| crystal | case | functional | remark | Ru 3d5/2 core-electron binding energy (CEBE) from EF on a scale anchored to one measured line [eV] | Ru 3d5/2 core-level shift with respect to the substrate line [eV] |
|---|---|---|---|---|---|
| clean (0001) surface of ruthenium | surface Ru atom (bonded to 9 Ru, and to C and Al of the adsorbate; 0.1 Å above the adsorbate-free surface's top heavy atom; one of 2 alike) beside intact adsorbed AlEt3, surface coverage 0.99 nm⁻² | PBEsol ΔSCF on r2SCAN+rVV10 geometries | its lab check passed, but had no case like this; partly dissociated, with a bond stretched by over 18% | 279.75 | -0.24 |